First-principles data

compound; symmetry; method; bulk modulus [GPa]
Ti2Ge; P63/mmc; r2SCAN meta-GGA; 137
HfTa4Re5; P4/mmm; r2SCAN meta-GGA; 278
Pd6Cd2B; Fm-3m; r2SCAN meta-GGA; 157
YPdF6; P-1; r²SCAN+rVV10; 33
Na3AgO2; Ibam; r²SCAN+rVV10; 61
K5NbO5; Pbcm; r2SCAN meta-GGA; 34
Sc12Ni5Sb; Immm; r2SCAN meta-GGA; 80
GaAl3O6; P-1; r2SCAN meta-GGA; 199
RbScO2; R-3m; r2SCAN meta-GGA; 106
La2Co2Br; P-6m2; r2SCAN meta-GGA; 53
MgAg6Sn; P4/mmm; DFT (PBEsol); 100
Fe21O23; P1; r²SCAN+U; 161
LaNiIn4; Cmcm; r²SCAN+rVV10; 76
SrIr2Sn2; P4/nmm; DFT-LDA; 126
Chevrel-phase Mo3Se4; -; r2SCAN meta-GGA; 32
SrAg4Si2; Cmmm; r2SCAN meta-GGA; 82